DFT results

hybrid DFT (HSE06) predicts that BaC4CuRb in I4mm, tetragonal has a V/N of 24.8 A^3/atom. DFT-PBE predicts that NaWPN4 in I-4 has a formation energy per atom of -0.43 eV/atom. r2SCAN+U predicts that FeO4P in Cc, monoclinic has a calculated band gap of 3.26 eV. DFT-PBE predicts that ScZn2Zr in Fm-3m, cubic has a net spin moment of 0.00 μB per atom. DFT (r2SCAN) predicts that Cd4La3Mg4 in R-3m, rhombohedral (remark: the magnetic order is undecided) has a largest local moment of 0.07 Bohr magnetons, a J_s of 0.02 T, a Fermi-level spin polarization magnitude of 7 % and an energy by which FM order is favored over the best competing order of 2 meV per magnetic atom. DFT-PBE gives FeGdGe2La in C2/m, monoclinic a ρ of 7.43 g/cm³, an E_coh of 4.68 eV/atom and a density of states at the Fermi level of 0.81 per eV per atom. DFT-PBE predicts that AgF7Hg in Imma, orthorhombic has a V/N of 19.4 A^3/atom. DFT-PBE gives MoN2 in P63/mmc a formation energy per atom of -0.30 eV/atom.